At the HSE06 on r2SCAN geometries level, an O atom (bonded to 2 Ga and 1 Zn; 3.93 Å from the defect) at interstitial H (charge -1; as a hydroxyl; nearest metals Ga at 2.4 Å, In at 2.6 Å, In at 2.8 Å, Ga at 2.8 Å and In at 2.8 Å) in low-density amorphous InGaZnO4 (5.53 g/cm³) (remark: such values missed their lab check; a learned potential made the glass; the structure isn't a minimum in HSE06; metals trap two of the electrons, and in HSE06 such forms are almost never as stable as charge +1; includes a lasting rearrangement of the glass) shows a ¹⁷O QCC (C_Q) of 5.18 MHz.